Relaxed structures from a DFT study of these cases:
- the reaction GaCl3(NMe3)* + NMe3(g) → GaCl3(NMe3)2* at a top Ga atom (originally bonded to 3 O) on bare β-Ga2O3(010)
- the reaction GaCl3(NMe3)2* + 3 H* (on O) → Ga vacancy holding 3 H + GaCl3(NMe3)2(g) at a top Ga atom (originally bonded to 3 O) on bare β-Ga2O3(010)
- the reaction Ga* + 3 HCl(g) + 2 NMe3(g) → Ga vacancy holding 3 H + GaCl3(NMe3)2(g) at a top Ga atom (originally bonded to 3 O) on bare β-Ga2O3(010)
- the etch reaction 1/2 Ga2O3(s) + 3 HCl(g) + 2 NMe3(g) → GaCl3(NMe3)2(g) + 1.5 H2O(g) of bulk Ga2O3 (C2/m)
- a top Ga atom (originally bonded to 3 O) carrying 3 Cl and 1 NMe3 (the surface has 3 H on its O atoms) on bare β-Ga2O3(010)
- a top Ga atom (originally bonded to 3 O) carrying 3 Cl and 2 NMe3 (the surface has 3 H on its O atoms) on bare β-Ga2O3(010)

They can include metastable forms and reference structures, such as a clean host or a free molecule. Learned potentials proposed many of the starting structures, and made any amorphous part.

A slab (C6Cl3Ga48H21N2O72), relaxed in r2SCAN+rVV10 with the first 40 atoms held:
152
Lattice="11.595 0 0 -2.9132 11.8541 0 0 0 27.5" pbc="T T F"
O 1.456 0.069 6.014
O 7.253 0.069 6.014
O 1.499 3.641 6.036
O 7.296 3.641 6.036
O 4.134 3.983 6
O 9.931 3.983 6
O -1.263 7.878 6
O 4.535 7.878 6
O 1.372 8.219 6.035
O 7.17 8.219 6.035
O 1.416 11.791 6.014
O 7.213 11.791 6.014
Ga 1.415 1.8 6.404
Ga 7.213 1.8 6.404
Ga -0.049 4.481 6.366
Ga 5.748 4.481 6.366
Ga 2.92 7.38 6.366
Ga 8.718 7.38 6.366
Ga 1.456 10.06 6.404
Ga 7.253 10.06 6.404
Ga 4.34 0.983 7.488
Ga 10.137 0.983 7.488
Ga 3.006 4.064 7.471
Ga 8.803 4.064 7.471
Ga -0.135 7.796 7.471
Ga 5.663 7.796 7.471
Ga -1.469 10.877 7.488
Ga 4.329 10.877 7.488
O 0.099 5.854 7.574
O 5.896 5.854 7.574
O 2.772 6.006 7.574
O 8.57 6.006 7.574
O 0.068 2.008 7.723
O 5.866 2.008 7.723
O 2.818 2.07 7.684
O 8.616 2.07 7.684
O 0.053 9.79 7.684
O 5.85 9.79 7.684
O 2.803 9.852 7.722
O 8.6 9.852 7.722
O 4.202 4.085 9.036
O 10.001 4.085 9.023
O -1.342 7.786 9.033
O 4.287 0.021 9.12
O 10.113 0.014 9.135
O 1.575 3.87 9.1
O 7.362 3.877 9.126
O 4.494 7.788 9.071
O 1.293 7.99 9.098
O -1.42 11.826 9.121
O 4.348 11.825 9.111
Ga 1.334 1.876 9.225
Ga 0.028 4.902 9.168
Ga 5.818 4.928 9.178
Ga 8.643 6.925 9.195
Ga 2.863 6.972 9.173
O 7.127 8.001 9.18
Ga 1.532 9.975 9.188
Ga 7.151 1.875 9.268
Ga 7.341 9.971 9.315
Ga 8.834 3.976 10.5
Ga 3.003 4.055 10.5
Ga -0.159 7.803 10.485
O 2.784 2.078 10.639
O 8.636 2.059 10.586
Ga 5.663 7.884 10.588
O 0.066 9.779 10.629
O 5.853 9.783 10.635
Ga 4.326 10.803 10.639
Ga 4.323 1.013 10.676
Ga 10.136 0.99 10.696
O 0.154 1.86 10.742
O 5.93 1.876 10.738
O 0.072 5.931 10.659
O 8.622 5.899 10.705
O 2.884 5.966 10.677
O 5.889 5.973 10.68
O 2.721 9.932 10.715
Ga -1.472 10.891 10.706
O 8.519 10.036 10.85
O 1.526 3.942 12.032
O 4.26 4.001 11.982
O 10.085 3.961 12.019
O -1.332 7.838 12.038
O 7.28 3.776 12.115
O 1.479 7.963 12.077
Ga 1.375 9.959 12.072
O 1.641 0.045 12.24
O 7.395 0.012 12.189
Ga 1.408 1.941 12.207
Ga 5.811 4.9 12.176
O 4.543 7.883 12.218
O 1.43 11.839 12.236
Ga 0.006 4.986 12.267
Ga 2.981 6.886 12.29
Ga 8.723 6.873 12.287
O 7.284 8.071 12.329
O 10.003 0.013 12.373
H 5.442 11.771 12.411
Ga 6.835 1.868 12.451
Ga 7.732 9.973 12.662
Ga 8.762 3.977 13.308
Ga 2.966 4.136 13.333
Ga 0.03 7.734 13.329
Ga 5.79 7.856 13.608
O 0.306 9.527 13.618
O 0.054 2.092 13.68
O 8.567 2.214 13.741
O 2.703 2.37 13.653
O 8.573 5.723 13.736
O 6.078 5.947 13.683
Ga 4.072 1.073 13.846
O 5.629 1.96 13.803
O 3.015 5.855 13.778
O 0.008 6.005 13.769
H 3.869 10.447 13.812
Ga 10.05 1.142 13.851
H 7.077 5.827 13.881
O 9.031 10.096 13.925
Ga -0.975 10.916 13.874
O 6.277 9.553 14.21
H 0.603 2.042 14.477
H 3.179 8.984 14.583
C 3.265 10.071 14.634
H 2.254 10.491 14.606
O 3.05 0.029 14.918
H 8.537 8.248 14.873
H 7.307 0.503 15.169
H 7.608 6.9 15.63
Cl 10.154 0.312 15.843
C 8.341 7.685 15.783
Cl 4.957 7.509 15.885
N 3.882 10.442 15.92
C 6.805 0.064 16.025
H 5.774 0.43 16.042
H 9.269 7.208 16.118
Ga 5.949 9.634 16.098
H -2.458 10.14 16.201
N 7.84 8.611 16.809
H 1.982 10.329 16.815
H 7.31 0.354 16.942
H 2.955 8.84 16.944
C 2.986 9.926 16.987
C 8.899 9.597 17.112
H -1.806 9.072 17.476
H 6.775 7.109 17.843
H 8.546 10.286 17.875
C 7.584 7.813 18.03
H 3.353 10.244 17.957
Cl 5.876 10.442 18.206
H 8.493 7.257 18.283
H 7.314 8.468 18.851

A slab (C6Cl3Ga48H21N2O72), relaxed in r2SCAN+rVV10 with the first 40 atoms held:
152
Lattice="11.595 0 0 -2.9132 11.8541 0 0 0 27.5" pbc="T T F"
O 1.456 0.069 6.014
O 7.253 0.069 6.014
O 1.499 3.641 6.036
O 7.296 3.641 6.036
O 4.134 3.983 6
O 9.931 3.983 6
O -1.263 7.878 6
O 4.535 7.878 6
O 1.372 8.219 6.035
O 7.17 8.219 6.035
O 1.416 11.791 6.014
O 7.213 11.791 6.014
Ga 1.415 1.8 6.404
Ga 7.213 1.8 6.404
Ga -0.049 4.481 6.366
Ga 5.748 4.481 6.366
Ga 2.92 7.38 6.366
Ga 8.718 7.38 6.366
Ga 1.456 10.06 6.404
Ga 7.253 10.06 6.404
Ga 4.34 0.983 7.488
Ga 10.137 0.983 7.488
Ga 3.006 4.064 7.471
Ga 8.803 4.064 7.471
Ga -0.135 7.796 7.471
Ga 5.663 7.796 7.471
Ga -1.469 10.877 7.488
Ga 4.329 10.877 7.488
O 0.099 5.854 7.574
O 5.896 5.854 7.574
O 2.772 6.006 7.574
O 8.57 6.006 7.574
O 0.068 2.008 7.723
O 5.866 2.008 7.723
O 2.818 2.07 7.684
O 8.616 2.07 7.684
O 0.053 9.79 7.684
O 5.85 9.79 7.684
O 2.803 9.852 7.722
O 8.6 9.852 7.722
O 4.201 4.094 9.035
O 9.996 4.088 9.029
O -1.352 7.794 9.026
O 4.288 0.014 9.116
O 10.106 0.014 9.132
O 1.572 3.878 9.105
O 7.361 3.88 9.125
O 4.487 7.783 9.076
O 1.291 7.985 9.116
O -1.416 11.826 9.111
O 4.351 11.825 9.108
Ga 1.339 1.881 9.241
Ga 0.021 4.906 9.179
Ga 5.819 4.932 9.179
Ga 8.63 6.931 9.19
Ga 2.86 6.956 9.184
O 7.113 7.999 9.164
Ga 1.533 9.968 9.183
Ga 7.153 1.88 9.264
Ga 7.336 9.971 9.304
Ga 3.003 4.031 10.502
Ga 8.83 3.995 10.515
Ga -0.191 7.796 10.481
Ga 4.324 1.04 10.644
O 2.787 2.079 10.627
O 8.617 2.063 10.605
Ga 5.661 7.88 10.591
O 0.066 9.77 10.64
O 5.865 9.781 10.641
Ga 4.338 10.804 10.635
Ga 10.126 0.995 10.694
O 0.146 1.856 10.725
O 5.945 1.869 10.745
O 0.08 5.936 10.677
O 8.627 5.921 10.7
O 2.88 5.956 10.7
O 5.883 5.971 10.687
O 2.725 9.942 10.704
Ga -1.485 10.882 10.675
O 8.519 10.01 10.837
O 4.27 3.967 11.978
O 10.077 3.982 12.011
O 7.308 3.812 12.098
O 1.524 3.934 12.058
O -1.327 7.846 12.058
O 1.516 7.993 12.147
Ga 1.398 9.946 12.057
O 1.658 0.047 12.203
Ga 5.829 4.883 12.172
O 4.521 7.932 12.207
O 1.426 11.833 12.22
O 4.5 11.851 12.183
O 9.979 0.004 12.343
Ga 1.238 1.947 12.324
Ga -0.007 4.98 12.296
Ga 2.998 6.892 12.298
Ga 8.718 6.853 12.314
O 7.251 8.028 12.312
Ga 6.957 1.879 12.422
H 5.466 11.751 12.405
Ga 7.642 9.981 12.623
Ga 8.768 4.017 13.344
Ga 2.951 4.1 13.309
Ga 0.033 7.752 13.339
Ga 5.8 7.872 13.593
O 0.302 9.58 13.636
Ga 4.156 1.145 13.68
O 0.063 2.088 13.712
O 8.57 2.225 13.704
O 2.76 2.343 13.685
O 5.754 5.925 13.715
Ga -1.065 10.85 13.728
Ga 10.131 1.212 13.806
O 5.726 1.95 13.783
O 8.652 5.749 13.75
O 3.143 5.82 13.79
O 0.13 6.028 13.776
H 3.854 10.668 13.846
O 8.963 10.061 13.886
H 4.793 5.833 13.997
O 6.249 9.584 14.144
H 3.206 9.163 14.565
C 3.273 10.248 14.662
H 2.252 10.644 14.657
H 8.524 8.257 14.812
O 2.941 0.092 14.865
H 2.403 0.835 15.188
H 7.306 0.674 15.28
H 7.537 6.93 15.523
C 8.292 7.689 15.709
Cl 10.048 0.208 15.784
Cl 4.919 7.631 15.878
H 9.196 7.167 16.046
N 3.895 10.577 15.952
C 6.814 0.192 16.118
Ga 6 9.771 16.057
H 5.78 0.553 16.157
H -2.431 10.124 16.159
N 7.827 8.624 16.747
H 2.983 8.935 16.93
H 2.01 10.424 16.87
H 7.321 0.442 17.046
C 3.018 10.018 17.01
C 8.917 9.57 17.061
H -1.802 9.011 17.41
H 6.724 7.142 17.77
H 8.587 10.256 17.839
C 7.555 7.817 17.96
H 3.397 10.3 17.986
H 8.45 7.229 18.192
Cl 5.895 10.439 18.236
H 7.314 8.466 18.793

A slab (C6Cl3Ga48H21N2O72), relaxed in r2SCAN+rVV10 with the first 40 atoms held:
152
Lattice="11.595 0 0 -2.9132 11.8541 0 0 0 27.5" pbc="T T F"
O 1.456 0.069 6.014
O 7.253 0.069 6.014
O 1.499 3.641 6.036
O 7.296 3.641 6.036
O 4.134 3.983 6
O 9.931 3.983 6
O -1.263 7.878 6
O 4.535 7.878 6
O 1.372 8.219 6.035
O 7.17 8.219 6.035
O 1.416 11.791 6.014
O 7.213 11.791 6.014
Ga 1.415 1.8 6.404
Ga 7.213 1.8 6.404
Ga -0.049 4.481 6.366
Ga 5.748 4.481 6.366
Ga 2.92 7.38 6.366
Ga 8.718 7.38 6.366
Ga 1.456 10.06 6.404
Ga 7.253 10.06 6.404
Ga 4.34 0.983 7.488
Ga 10.137 0.983 7.488
Ga 3.006 4.064 7.471
Ga 8.803 4.064 7.471
Ga -0.135 7.796 7.471
Ga 5.663 7.796 7.471
Ga -1.469 10.877 7.488
Ga 4.329 10.877 7.488
O 0.099 5.854 7.574
O 5.896 5.854 7.574
O 2.772 6.006 7.574
O 8.57 6.006 7.574
O 0.068 2.008 7.723
O 5.866 2.008 7.723
O 2.818 2.07 7.684
O 8.616 2.07 7.684
O 0.053 9.79 7.684
O 5.85 9.79 7.684
O 2.803 9.852 7.722
O 8.6 9.852 7.722
O 4.2 4.097 9.034
O 9.996 4.089 9.027
O -1.355 7.796 9.024
O 4.29 0.012 9.116
O 10.107 0.013 9.132
O 1.572 3.881 9.102
O 7.36 3.879 9.123
O 4.485 7.783 9.077
O 1.289 7.986 9.12
O -1.414 11.823 9.112
O 4.351 11.824 9.108
Ga 1.344 1.881 9.239
Ga 0.021 4.907 9.18
Ga 5.819 4.932 9.179
Ga 8.628 6.932 9.188
Ga 2.859 6.955 9.185
O 7.112 8.001 9.165
Ga 1.536 9.967 9.185
Ga 7.153 1.878 9.265
Ga 7.336 9.972 9.305
Ga 3.002 4.029 10.502
Ga 8.826 3.994 10.51
Ga -0.195 7.795 10.478
Ga 4.323 1.037 10.646
O 2.791 2.078 10.612
O 8.619 2.061 10.601
Ga 5.659 7.879 10.59
O 5.866 9.779 10.644
Ga 4.338 10.804 10.636
Ga 10.128 0.997 10.693
O 0.15 1.851 10.722
O 5.946 1.866 10.746
O 0.081 5.938 10.678
O 8.624 5.921 10.695
O 2.883 5.958 10.703
O 5.883 5.971 10.688
O 0.066 9.769 10.65
O 2.727 9.938 10.706
Ga -1.481 10.886 10.679
O 8.522 10.014 10.84
O 1.529 3.94 12.047
O 4.269 3.961 11.977
O 10.066 3.99 12.001
O 7.307 3.809 12.094
O -1.324 7.843 12.059
Ga 1.4 9.945 12.062
O 1.659 0.057 12.211
Ga 5.827 4.876 12.168
O 4.532 7.925 12.219
O 1.531 7.997 12.167
O 1.428 11.831 12.223
O 4.5 11.851 12.186
O 9.979 0.002 12.344
Ga 1.228 1.956 12.331
Ga -0.008 4.969 12.296
Ga 8.725 6.842 12.311
Ga 3.006 6.883 12.306
O 7.266 8.026 12.312
Ga 6.949 1.878 12.426
H 5.471 11.759 12.398
Ga 7.652 9.981 12.623
Ga 8.767 4.011 13.342
Ga 2.948 4.081 13.31
Ga 0.036 7.738 13.337
O 2.738 2.314 13.642
Ga 5.825 7.853 13.593
Ga 4.148 1.156 13.692
O 0.011 2.156 13.672
O 8.556 2.221 13.706
O 5.758 5.912 13.716
O 0.292 9.563 13.657
Ga -1.061 10.872 13.727
Ga 10.124 1.218 13.803
O 5.721 1.957 13.789
O 8.65 5.744 13.751
O 3.149 5.802 13.794
O 0.129 6.016 13.776
H 3.983 10.551 13.82
O 8.966 10.089 13.895
H 4.797 5.822 13.999
O 6.281 9.563 14.151
H 2.356 10.6 14.539
H 3.267 9.087 14.56
C 3.361 10.171 14.624
H 8.604 8.28 14.815
O 3.048 0.038 14.869
H 7.321 0.628 15.236
H 0.623 11.208 15.345
H 7.638 6.946 15.535
C 8.384 7.714 15.716
Cl 10.055 0.206 15.78
Cl 5.007 7.604 15.914
N 3.929 10.533 15.925
C 6.828 0.147 16.074
H 5.79 0.502 16.101
H 9.294 7.205 16.056
Ga 6.073 9.75 16.059
H -2.388 10.181 16.16
N 7.908 8.648 16.752
H 2.036 10.368 16.835
H 3.022 8.886 16.894
H 7.323 0.414 17.005
C 3.051 9.969 16.972
C 8.979 9.618 17.061
H -1.727 9.077 17.407
H 6.839 7.147 17.783
H 8.638 10.296 17.841
C 7.653 7.844 17.97
H 3.415 10.258 17.952
H 8.561 7.279 18.207
Cl 5.912 10.42 18.229
H 7.395 8.493 18.799

A molecule (C6Cl3GaH18N2), relaxed in r2SCAN+rVV10:
30
C6Cl3GaH18N2
Ga 0 0 0.001
Cl -1.356 -1.744 -0.032
Cl -0.833 2.046 0.066
Cl 2.189 -0.301 -0.034
N -0.027 0.062 -2.244
C -1.405 0.266 -2.728
C 0.818 1.169 -2.729
C 0.489 -1.207 -2.79
H -1.788 1.206 -2.338
H -2.033 -0.552 -2.381
H -1.413 0.294 -3.824
H 0.803 1.194 -3.825
H 1.838 1.02 -2.383
H 0.438 2.109 -2.338
H 0.475 -1.172 -3.886
H -0.137 -2.027 -2.445
H 1.508 -1.36 -2.444
N 0.027 -0.062 2.244
C 0.883 1.019 2.769
C 0.556 -1.358 2.707
C -1.34 0.112 2.771
H 1.894 0.892 2.391
H 0.893 0.983 3.864
H 0.492 1.979 2.44
H 0.567 -1.383 3.803
H -0.076 -2.159 2.332
H 1.567 -1.489 2.33
H -1.733 1.071 2.441
H -1.974 -0.687 2.396
H -1.321 0.082 3.866
